formula & space group & system & method & remark & result & lab value \\
\hline
VTi2WC4 & No. 12 & - & GGA-PBEsol & - & softest optical mode frequency at q = 0 (negative if unstable) 161.5 cm-1 & - \\
GST124 (GeSb2Te4) & No. 166 & (10-11)-oriented surface, 11.0 Å thick & DFT-LDA & - & D(E) averaged from about 0.2 eV below to about 0.2 eV above EF 0.271 states/eV per atom & - \\
(101)-oriented Al5CoRu4 surface & No. 123 & 11.6 Å thick & HSE & doubtful: it includes the strain energy of another functional's geometry & γ_surf 2.79 J/m2 & - \\
rubidium copper trichloride (RbCuCl3) & No. 140 & (100)-oriented surface, 3.5 Å thick & BEEF-vdW & - & workfunction 6.26 eV & - \\
Bi2TiHf3P2 & No. 156 & substitutional antimony on the bismuth site (Sb_Bi) (next to 6 Hf), site fraction 1/8 & r2SCAN+SOC & - & D(E) averaged from about 0.4 eV below to about 0.4 eV above EF 0.322 states/eV per atom & - \\
Au6TiY & No. 25 & neutral gold vacancy (V_Au) (site 2 of 4), 32-atom cell, μi = μi(pure element) & r²SCAN & - & formation energy 1.25 eV & - \\
Mg2Cd3HgS6 & Cm & Sb substituting for S (next to 3 Cd and 1 Mg), 1 in 18 & r²SCAN & - & net magnetic moment of the simulation cell (spin only) 1 μB; maximum site-projected spin moment 0.307 μB & - \\
VZr2Ge6 & No. 21 & - & HSE & - & theoretical electronic band gap 0.00 eV & - \\
Ti6FeIn2 & P-62m & W substituting for Ti (13-fold site), 1 in 18 & GGA-PBEsol & - & D(E) averaged from about 0.4 eV below to about 0.4 eV above EF 1.154 states/eV per atom & - \\
(0001)-oriented rhombohedral trinickel diselenide surface & - & 19.0 Å thick & r²SCAN & - & ⟨dNN⟩ 2.349 angstrom; height difference between the highest and lowest nuclei in the film 18.04 angstrom; shortest interatomic distance 2.313 angstrom & - \\
cubic magnesium silicide & - & substitutional sulfur on the silicon site (S_Si), site fraction 1/16 & HSE & doubtful: the moment doesn't fit the electron count, so bands are partly filled on this k-mesh & theoretical width of the largest electronic gap close to EF 0.324 eV; theoretical occupied-unoccupied gap 0.000 eV; net magnetic moment of the simulation cell (spin only) 0.500 μB; maximum site-projected spin moment 0.005 μB & undoped Mg2Si (antifluorite, Fm-3m): band gap 0.77 eV (0 K, indirect) \\
Ga5NAs4 & No. 44 & - & r2SCAN+SOC & - & D(E) averaged from about 0.2 eV below to about 0.2 eV above EF 0.012 states/eV per atom & - \\
Zn2Rh2Ba & No. 139 & neutral rhodium vacancy (V_Rh), calculated in a cell of 25 atoms & HSE & - & D(E) averaged from about 0.4 eV below to about 0.4 eV above EF 0.259 states/eV per atom & - \\
AlAuClBr3 & No. 1 & - & PET-OMAD-S+D3(BJ) (machine-learned potential) & - & softest optical mode frequency at q = 0 (negative if unstable) 38.60 cm-1 & - \\
PbNb4Ta4 & No. 44 & - & SevenNet-0 (machine-learned potential) & - & modulus of rigidity (Hill average) 19.17 GPa; E_Hill 55.24 GPa; ω_max(Γ) of the simulation cell 168.9 cm-1; ΔE_mix vs. I4/mmm Nb8Pb and I4/mmm Ta8Pb -14.30 meV per atom; Hill-averaged Poisson ratio 0.441; longitudinal sound speed in the polycrystalline material 3.763 km s⁻¹ & - \\
Tl3TeO3F3 & R3 & Zn substituting for Tl (next to 3 F and 3 O), 1 in 9 & TASK & - & theoretical width of the largest electronic gap close to EF 1.544 eV; theoretical occupied-unoccupied gap 0.580 eV & - \\